| formula | symmetry | theory | remark | enthalpy of mixing ΔH_mix from the R-3 end members Ba2LaRuO6 and Sr2LaRuO6 [meV per atom] |
|---|---|---|---|---|
| BaSrLaRuO6 | R3 | PBEsol+SOC | not the ground state; doubtful: it includes the strain energy of another functional's geometry | 6.110 |